With PBE0, we obtain for the N_O-Y_Hf associate in m-hafnium oxide (remark: the host may rearrange around N_O–Y_Hf(+1)) a pairing energy (positive = bound) for N_O[2+] + Y_Hf[−] → (N_O-Y_Hf)[+] of 0.56 eV.